Calculated properties

| Crystal | Symmetry | System | Theory | Remark | Result |
|---|---|---|---|---|---|
| chalcopyrite AgAlS2 | - | interstitial Ag | r2SCAN with HSE06 band edges | - | unpaired electrons (charge +1) 0.00; unpaired electrons (charge 0) 1; unpaired electrons (charge -1) 0.00 |
| ZnGeAsP | #9 | vacant As site | r2SCAN with HSE06 band edges | further charges may be stable | unpaired electrons (charge 0) 1; unpaired electrons (charge -1) 0.00 |
| CaZnSi2O6 clinopyroxene | - | vacant Si site | r2SCAN with HSE06 band edges | - | unpaired electrons (charge -4) 0.00 |
| ilmenite-type MgSiO3 | - | vacant Si site | r2SCAN with HSE06 band edges | further charges may be stable | unpaired electrons (charge -2) 2; unpaired electrons (charge -3) 1; unpaired electrons (charge -4) 0.00 |
| Sr6YAl(BO3)6 | #148 | Mg-for-Al substitution | r2SCAN with HSE06 band edges | further charges may be stable | unpaired electrons (charge 0) 1; unpaired electrons (charge -1) 0.00 |
| ordered CuBSe0.5S1.5 | #5 | vacant B site | r2SCAN with HSE06 band edges | - | unpaired electrons (charge +1) 0.00; unpaired electrons (charge 0) 1; unpaired electrons (charge -1) 0.00; unpaired electrons (charge -2) 1; unpaired electrons (charge -3) 0.00 |
| Nb2O2(Se2O5)(SeO3)2 | #7 | Mo-for-Nb substitution, site at 0 0.0 0, multiplicity 2, Wyckoff letter a | r2SCAN with HSE06 band edges | - | unpaired electrons (charge +1) 0.00; unpaired electrons (charge 0) 1; unpaired electrons (charge -1) 2; unpaired electrons (charge -2) 3 |
| Rb3GePSe7 | P-1 | F on Se's site, site 2i at 0.46 0.08 0.28 | r2SCAN+rVV10 with HSE06 band edges | - | unpaired electrons (charge +1) 0.00; unpaired electrons (charge 0) 1; unpaired electrons (charge -1) 0.00 |
| H-LaBO3 | - | vacant La site | r2SCAN with HSE06 band edges | further charges may be stable | unpaired electrons (charge +1) 0.00; unpaired electrons (charge -1) 0.00; unpaired electrons (charge -2) 1; unpaired electrons (charge -3) 0.00 |
| Y3ScO6 | #206 | vacant O site | r2SCAN with HSE06 band edges | - | unpaired electrons (charge +2) 0.00; unpaired electrons (charge +1) 1; unpaired electrons (charge 0) 0.00; unpaired electrons (charge -1) 1; unpaired electrons (charge -2) 0.00 |
| RbMgAsI6 | #149 | vacant I site | r2SCAN+rVV10 with HSE06 band edges | - | unpaired electrons (charge +1) 0.00; unpaired electrons (charge 0) 1; unpaired electrons (charge -1) 0.00 |
| ordered inverse spinel MgGa2O4 | #91 | vacant O site, 8d site (0.01, 0.26, 0.75) | r2SCAN with HSE06 band edges | further charges may be stable | unpaired electrons (charge +2) 0.00; unpaired electrons (charge +1) 1; unpaired electrons (charge 0) 0.00 |
| NbO(AsO4) | #85 | As on the Nb site | r2SCAN with HSE06 band edges | further charges may be stable | unpaired electrons (charge +2) 0.00; unpaired electrons (charge +1) 1; unpaired electrons (charge 0) 0.00; unpaired electrons (charge -2) 0.00 |
| double perovskite Ca2ScSbO6 | - | H in an interstitial position | r2SCAN with HSE06 band edges | - | unpaired electrons (charge +1) 0.00; unpaired electrons (charge 0) 1; unpaired electrons (charge -1) 0.00 |
| BaTa2O6 | #162 | Mo-for-Ta substitution | r2SCAN with HSE06 band edges | further charges may be stable | unpaired electrons (charge +1) 0.00; unpaired electrons (charge 0) 1; unpaired electrons (charge -1) 0.00; unpaired electrons (charge -2) 1 |
| scheelite-type LuVO4 | - | vacant vanadium site | r2SCAN with HSE06 band edges | further charges may be stable | unpaired electrons (charge -5) 0.00 |